r²SCAN+SOC run on La4AsS7 (P-4m2, no. 115) finished: density of electronic states g(E) within roughly 0.4 eV on either side of the Fermi level = 0.172 states/eV per atom
GGA-PBEsol run on Zn2Pb4Se5Te (P-3m1, no. 164) finished: density of electronic states g(E) within roughly 0.4 eV on either side of the Fermi level = 0.087 states/eV per atom, G_H = 22.31 GPa, Hill-averaged Young's modulus = 59.38 GPa, C11 = 79.18 GPa, C12 = 47.94 GPa, C13 = 45.39 GPa
r²SCAN run on Ni2BiSbAs2 (P21), on the lattice of Pt2BiSbAs2 finished: density of electronic states g(E) within roughly 0.4 eV on either side of the Fermi level = 0.473 states/eV per atom
vdW-DF run on Au5AgPd2Hf4 (I4mm, no. 107), I4mm ordering, 40% unlike pairs finished: density of electronic states g(E) within roughly 0.4 eV on either side of the Fermi level = 0.359 states/eV per atom
GGA-PBEsol run on VRbS2O8 (C2/m, no. 12) finished: density of electronic states g(E) within roughly 0.4 eV on either side of the Fermi level = 0.273 states/eV per atom, spin polarization near the Fermi level = 100 %, largest on-site spin moment = 1.849 Bohr magnetons
DFT-LDA run on NiFeCaSi2 (F222, no. 22) finished: density of electronic states g(E) within roughly 0.4 eV on either side of the Fermi level = 0.594 states/eV per atom
SOGGA run on Ni2Y7TeSe (Imm2, no. 44), under uniaxial strain of -0.5% in the [001] direction (remark: doubtful: the average over energy may be far from the value at the Fermi level itself, and can even change the other way) finished: density of electronic states g(E) within roughly 0.4 eV on either side of the Fermi level = 0.936 states/eV per atom
DFT-LDA run on SnTeSe (P-3m1) finished: density of electronic states g(E) within roughly 0.4 eV on either side of the Fermi level = 0.516 states/eV per atom
GGA-PBEsol run on AuPt6Cr (P4/mmm, no. 123), AFM, alternating (001) planes finished: density of electronic states g(E) within roughly 0.4 eV on either side of the Fermi level = 1.075 states/eV per atom, largest on-site spin moment = 2.284 Bohr magnetons
HLE17 run on Mo4FeCr7V2Ta2 (I-42m, no. 121) (remark: doubtful) finished: density of electronic states g(E) within roughly 0.4 eV on either side of the Fermi level = 0.993 states/eV per atom, spin polarization near the Fermi level = 4.45 %, largest on-site spin moment = 3.751 Bohr magnetons
r²SCAN run on Al6N3P2As (Pmm2, no. 25), pressure: 16 GPa finished: density of electronic states g(E) within roughly 0.4 eV on either side of the Fermi level = 0.095 states/eV per atom
r²SCAN+rVV10 run on Ni7MnAg2Ca2 (Pm, no. 6) finished: density of electronic states g(E) within roughly 0.4 eV on either side of the Fermi level = 0.908 states/eV per atom, spin polarization near the Fermi level = -48.90 %, largest on-site spin moment = 3.820 Bohr magnetons
r²SCAN run on Ag4Pt4ScY3 (Cm, no. 8), under uniaxial strain of +2.4% in the [100] direction finished: density of electronic states g(E) within roughly 0.4 eV on either side of the Fermi level = 0.448 states/eV per atom, strain-induced change in total energy = 2.967 meV atom⁻¹, axial stress under uniaxial loading (tensile positive) = 1.944 GPa
r²SCAN run on Co4LaB (P6/mmm, no. 191), FM state finished: density of electronic states g(E) within roughly 0.4 eV on either side of the Fermi level = 0.866 states/eV per atom, spin polarization near the Fermi level = -61.93 %, largest on-site spin moment = 1.854 Bohr magnetons
TASK run on GeGa4Se7 (P-3m1, no. 164) finished: density of electronic states g(E) within roughly 0.4 eV on either side of the Fermi level = 0.119 states/eV per atom
HSE run on Ag3Ni12Fe (P4/mmm, no. 123) (remark: doubtful: the cells may be in different spin or electronic states, so their differences needn't come from the stated change) finished: density of electronic states g(E) within roughly 0.4 eV on either side of the Fermi level = 0.401 states/eV per atom, spin polarization near the Fermi level = -47.15 %, largest on-site spin moment = 3.445 Bohr magnetons